DFT results

detailed balance with unit sticking on r²SCAN+rVV10//rev-vdW-DF2 predicts that SiBr2I2 adsorbed on Si-terminated NbSi2(10-12) (remark: the same calculation in rev-vdW-DF2 missed its lab check on binding energies) has a log10 of the desorption rate constant in s⁻¹ (200 °C) of 10.2, a log10 of the desorption rate constant in s⁻¹ (300 °C) of 11.4 and a log10 of the desorption rate constant in s⁻¹ (400 °C) of 12.2.

detailed balance with unit sticking on optB88-vdW//rev-vdW-DF2 predicts that bromine adatom on the aluminum-terminated Al₃Ti(110) surface (remark: the same calculation in rev-vdW-DF2 missed its lab check on binding energies) has a log10 of the desorption rate constant in s⁻¹ (200 °C) of -20.1, a log10 of the desorption rate constant in s⁻¹ (300 °C) of -14.2 and a log10 of the desorption rate constant in s⁻¹ (400 °C) of -10.0.

detailed balance with unit sticking on r²SCAN+rVV10//rev-vdW-DF2 predicts that CH3F adsorbed on Si-terminated TaSi2(10-12) (remark: the same calculation in rev-vdW-DF2 missed its lab check on binding energies) has a log10 of the desorption rate constant in s⁻¹ (200 °C) of 11.9, a log10 of the desorption rate constant in s⁻¹ (300 °C) of 12.1 and a log10 of the desorption rate constant in s⁻¹ (400 °C) of 12.2.

detailed balance with unit sticking on optB88-vdW//rev-vdW-DF2 gives (CH3)2NNH2 adsorbed on Mo/N-terminated β-Mo2N(001) (remark: the same calculation in rev-vdW-DF2 missed its lab check on binding energies) a log10 of the desorption rate constant in s⁻¹ (200 °C) of -1.2, a log10 of the desorption rate constant in s⁻¹ (300 °C) of 2.1 and a log10 of the desorption rate constant in s⁻¹ (400 °C) of 4.4.